* hexagonal VS (space group P6₃/mmc, No. 194), (213̄0) surface, top layer S, then 2 V, S and S, from the bulk band edges: r2SCAN electron affinity (EA) 3.52 eV
* orthorhombic CrRb₂F₅ (space group Pnma, No. 62), (0 0 1) surface, top layer Rb, then F, from the bulk band edges: r²SCAN+U electron affinity (EA) 0.93 eV
* cubic Gd₂BaO₄ (space group Fd3̄m, No. 227), (1 1 1) surface, top layer a half layer of Gd, then Ba, from the bulk band edges: r2SCAN electron affinity (EA) -1.44 eV
* monoclinic Ga₂Cu₂Te₃Se (space group C2, No. 5), (1 1 0) surface, top layer Cu, then Te, from the bulk band edges: HSE06 electron affinity (EA) 3.92 eV
* monoclinic ZnCu₂SiSe₃S (space group Cm, No. 8), (1 1 0) surface, top layer a half layer of Se, then Cu, from the bulk band edges: HSE06 electron affinity (EA) 4.35 eV
* orthorhombic W₂Bi₂O₉ (space group Pbcn, No. 60), (0 1 0) surface, top layer 2 O, then 4 O, from the bulk band edges: HSE06 electron affinity (EA) 4.48 eV
* orthorhombic InTb₃S₆ (space group Pnnm, No. 58), (0 1 0) surface, top layer Tb, then S and S, from the bulk band edges: r2SCAN (remark: 4f levels left out) electron affinity (EA) 3.80 eV
* monoclinic BiCsGeS₄ (space group P2₁/c, No. 14), (0 0 1) surface, top layer Cs, then S, from the bulk band edges: r²SCAN+rVV10 electron affinity (EA) 1.88 eV
* orthorhombic ZnCaSrSbAs (space group Cmc2₁, No. 36), (1 0 0) surface, top layer ZnCaSrSbAs, then ZnCaSrSbAs, from the bulk band edges: HSE06 electron affinity (EA) 2.76 eV
* hexagonal Mn₂SrBaO₆ (space group P6₃/mmc, No. 194), (101̄0) surface, top layer a half layer of Ba₂O₂, then 2 O, from the bulk band edges: HSE06 electron affinity (EA) 1.83 eV
* O3-NaCrO2 (space group R-3m), (10-14) surface, ending in O over NaCr, from the bulk band edges: HSE06 electron affinity (EA) 0.23 eV
* monoclinic C₈H₁₆FeN₄Na₂O₄S₂ (space group P2₁/c, No. 14), (1 0 0) surface, top layer a half layer of Na, then 2 H, from the bulk band edges: HSE06 electron affinity (EA) 1.03 eV
* triclinic RbMnCl₃·2H₂O (space group P1̄, No. 2), (0 2 1) surface, top layer Cl₀.₅H (out of ClH), then a half layer of RbMnClH₂O₂, 0.5 Cl (out of ClH) and ClH, from the bulk band edges: r²SCAN+U electron affinity (EA) 1.70 eV
* LaY7O12 (space group I212121), (101) surface, ending in LaO2 over Y2O2, from the bulk band edges: r2SCAN electron affinity (EA) 0.15 eV
* iridarsenite (IrAs₂), (1 0 0) surface, top layer As, then Ir, from the bulk band edges: r2SCAN electron affinity (EA) 4.40 eV
* spinel Sc₂MnSe₄, (1 1 0) surface, top layer a half layer of Se, then a half layer of Sc, a half layer of Se and MnScSe₂, from the bulk band edges: r2SCAN electron affinity (EA) 4.64 eV
* tetragonal GdLiCl₄ (space group I4₁/a, No. 88), (1 0 1) surface, top layer Cl, then Li, from the bulk band edges: r2SCAN electron affinity (EA) 4.58 eV
* trirutile Fe₂TeO₆, (1 0 0) surface, top layer 3 O, then Fe₂Te, from the bulk band edges: HSE06 electron affinity (EA) 5.87 eV
* Ag3SbS4 (space group I-42m), (001) surface, ending in half a plane of Ag over 2 S, from the bulk band edges: r2SCAN electron affinity (EA) 4.96 eV
* scheelite-type ZnSrF₄, (0 0 1) surface, top layer 2 F, then SrZn, from the bulk band edges: HSE06 electron affinity (EA) 2.31 eV
* monoclinic CsSbS₂ (space group P2₁/c, No. 14), (1 1 0) surface, top layer Cs, then S, from the bulk band edges: r²SCAN+rVV10 electron affinity (EA) 2.23 eV
* orthorhombic SnMnCs₂Te₄ (space group Fddd, No. 70), (0 1 1) surface, top layer Cs, then Te, from the bulk band edges: r²SCAN+rVV10 electron affinity (EA) 2.89 eV
* orthorhombic CdSO₄ (space group Cmcm, No. 63), (1 1 0) surface, top layer a half layer of Cd, then O, from the bulk band edges: HSE06 electron affinity (EA) 2.93 eV
* monoclinic BaAs₂ (space group Pc, No. 7), (0 0 1) surface, top layer Ba, then BaAs, from the bulk band edges: HSE06 electron affinity (EA) 2.58 eV